1. ordered PbZr0.5Ti0.5O3 (P4/mmm), started as P4/mmm: DFT-LDA reciprocal of the direction-averaged inverse hole effective mass 0.432 m_e
2. Ta2Nb4O15 (Cm): DFT (PBEsol) calculated minimum vertical band gap 2.766 eV
3. Sn3SeTe2 (P-3m1), on the lattice of Pb3SeTe2: PET-OMAD-S (machine-learned potential) (remark: without LO-TO splitting) highest Γ-point phonon frequency 119 cm⁻¹
4. RhPtCu6 (P-6m2): PET-OMat-S (machine-learned potential) C44 43.38 GPa
5. ordered Si1.5Ge0.5C (Cm), +0.75% biaxial strain in the (001) plane: PET-MAD-S 1.6 (machine-learned potential) energy relative to the unstrained structure 1.334 meV atom⁻¹, avg. in-plane stress (+ = tension) 2.065 GPa
6. AgAu5AlSn (R3m): r2SCAN meta-GGA calculated energy gap 0.00 eV
7. InS, sheet, +2.4% uniaxial strain along a shortest lattice vector: AM05 (remark: doubtful) reciprocal of the direction-averaged inverse hole effective mass 3.246 m_e
8. ordered Mg0.4Zn0.6O (Imm2), -2.25% biaxial strain in the (001) plane: HSE06@PBE calculated energy gap 3.38 eV [experimental value: Mg0.4Zn0.6O (alloy, wurtzite, P63mc): optical gap = 4.35 eV (film, 298 K, direct-gap plot, excitonic edge, barrier layer, optical transmittance)]